| Compound | Space group | System | Method | Remark | Result |
|---|---|---|---|---|---|
| Li (metallic lithium) | Fm-3m, No. 225 | - | DFT (PBEsol) | - | density of states within about 0.2 eV of the Fermi level 0.498 states/eV per atom; mean Fermi velocity 7.954 10⁵ m/s |
| AlCu | P4/mmm, No. 123 | (110) slab, 11.8-Å-thick slab | DFT (PBEsol) | - | density of states within about 0.2 eV of the Fermi level 0.344 states/eV per atom |
| Fe (elemental iron) | - | (110)-oriented slab, ~8 Å thick, outermost Fe replaced by Co | DFT (PBE) | doubtful | density of states within about 0.2 eV of the Fermi level 1.005 states/eV per atom |
| CuAl2 (copper dialuminide) | Cmmm, No. 65 | (010) slab, 11.6-Å-thick slab | revPBE+D3(BJ) | - | density of states within about 0.2 eV of the Fermi level 0.370 states/eV per atom |
| Cu3Au-type TiPt3 | - | - | DFT (PBEsol) | doubtful | density of states within about 0.2 eV of the Fermi level 0.373 states/eV per atom |
| AgCuNiSn | Pmn2_1, No. 31 | (100) slab, 8.7-Å-thick slab | DFT (PBE) | - | density of states within about 0.2 eV of the Fermi level 0.470 states/eV per atom |
| VSn3S8 | P-3m1, No. 164 | isolated sheet, 2-layer stack | DFT-LDA | doubtful: the cells may differ in a second way, such as a distortion that only some of them made, so their differences needn't come from the stated change | density of states within about 0.2 eV of the Fermi level 0.291 states/eV per atom; spin polarisation near the Fermi level 66.14 %; largest spin moment on one atom 0.959 μB |
| rock-salt TiN | Fm-3m | (001) surface, 8.5 Å film | RPBE | - | density of states within about 0.2 eV of the Fermi level 0.571 states/eV per atom |
| TiNbInC | P-6m2, No. 187 | (11-20) slab, 7.9-Å-thick slab | r2SCAN meta-GGA | - | density of states within about 0.2 eV of the Fermi level 0.498 states/eV per atom |
| CoAs (cobalt monoarsenide) | Pnma, No. 62 | (001) slab, 5.9-Å-thick slab | DFT (PBE) | - | density of states within about 0.2 eV of the Fermi level 0.589 states/eV per atom; largest spin moment on one atom 0.000 μB |
| PdNiGeSi | Pmn2_1, No. 31 | (100) slab, 3.4-Å-thick slab | AM05 | - | density of states within about 0.2 eV of the Fermi level 0.486 states/eV per atom |
| In | - | (001) film, about 12 Å thick | WC | doubtful | density of states within about 0.2 eV of the Fermi level 0.482 states/eV per atom |
| Hf2W2N5 | C2/m, No. 12 | (010) slab, 4.3-Å-thick slab | DFT (PBEsol) | - | density of states within about 0.2 eV of the Fermi level 0.368 states/eV per atom |
| TiMoC | I-4m2, No. 119 | - | DFT (PBEsol) | - | density of states within about 0.2 eV of the Fermi level 0.593 states/eV per atom |
| ZrTiN2 | Pmmn | - | DFT (PBEsol) | - | density of states within about 0.2 eV of the Fermi level 0.373 states/eV per atom |
| VCrAs2 | Pmc2_1, No. 26 | (010) slab, 18.5-Å-thick slab | r2SCAN meta-GGA | - | density of states within about 0.2 eV of the Fermi level 0.648 states/eV per atom |
| tetragonal tungsten silicide | - | (001) slab, 15.7-Å-thick slab | rev-vdW-DF2 | - | density of states within about 0.2 eV of the Fermi level 0.360 states/eV per atom |
| NiAl (nickel monoaluminide) | - | (001)-oriented slab, thickness ≈ 10 Å, indices referred to the ordered cell, Ge substituted for the outermost Al | DFT (PBE) | - | density of states within about 0.2 eV of the Fermi level 0.767 states/eV per atom |
| Pt2Mo-type VNi2 | Immm, No. 71 | (001) slab, 3.8-Å-thick slab | r2SCAN meta-GGA | - | density of states within about 0.2 eV of the Fermi level 1.844 states/eV per atom |
| W2Mo5 | R-3m, No. 166 | (0001) slab, 6.3-Å-thick slab | DFT (PBEsol) | - | density of states within about 0.2 eV of the Fermi level 0.990 states/eV per atom |
| Nb3B2 | P4/mbm, No. 127 | (100) slab, 9.2-Å-thick slab | DFT (PBEsol) | - | density of states within about 0.2 eV of the Fermi level 0.510 states/eV per atom |
| Y2AlSnGe2 | C2/m, No. 12 | (100) slab, 10.4-Å-thick slab | DFT (PBE) | - | density of states within about 0.2 eV of the Fermi level 0.497 states/eV per atom |
| ScZrGa2 | Pmmm, No. 47 | - | DFT (PBEsol) | - | density of states within about 0.2 eV of the Fermi level 0.798 states/eV per atom; mean Fermi velocity 3.399 10⁵ m/s |
| TiNbSi4 | F222, No. 22 | - | DFT (PBE) | - | density of states within about 0.2 eV of the Fermi level 0.254 states/eV per atom |
| B2 MgAg | Pm-3m | - | r2SCAN meta-GGA | - | density of states within about 0.2 eV of the Fermi level 0.266 states/eV per atom; mean Fermi velocity 13.29 10⁵ m/s |
| B2 TiRu | - | (110) slab, 8.7-Å-thick slab | r2SCAN meta-GGA | - | density of states within about 0.2 eV of the Fermi level 0.636 states/eV per atom |
| anti-CdI2-type dititanium monoxide | P-3m1, No. 164 | (10-10) slab, 5.2-Å-thick slab | DFT (PBE) | - | density of states within about 0.2 eV of the Fermi level 1.688 states/eV per atom |
| tetragonal moly disilicide | - | - | DFT (PBEsol) | - | density of states within about 0.2 eV of the Fermi level 0.088 states/eV per atom |
| ordered MnSi0.5Ge0.5 | P2_1, No. 4 | (100) slab, 13.8-Å-thick slab | DFT-LDA | - | density of states within about 0.2 eV of the Fermi level 0.747 states/eV per atom; spin polarisation near the Fermi level -24.38 %; largest spin moment on one atom 2.679 μB |
| Mn3Ir | P6_3/mmc, No. 194 | (10-10) slab, 13.3-Å-thick slab | revPBE | doubtful | density of states within about 0.2 eV of the Fermi level 0.982 states/eV per atom |
| NiSb2 | Pnnm | (100) surface, 7.8 Å film | DFT (PBE) | - | density of states within about 0.2 eV of the Fermi level 0.598 states/eV per atom |
| rock salt cadmium monoxide | - | - | PW91 | - | density of states within about 0.2 eV of the Fermi level 0.036 states/eV per atom |